According to BLYP, the (11-20) face of Cr2AsSb (space group P-6m2) (film 3.8 angstroms in thickness) has a net magnetization of 1.48 μ_B/atom.
According to HSE06, Ag2Cr3Se4S2Te (space group P3) has a net magnetization of 0.33 μ_B/atom.
At the BLYP level, MoNiSi (space group F-43m) shows a net magnetization of 0.44 μ_B/atom.
At the PBE level, the (100) face of manganese monoarsenide (space group Pnma) (film 10.8 angstroms in thickness) shows a net magnetization of 1.24 μ_B/atom.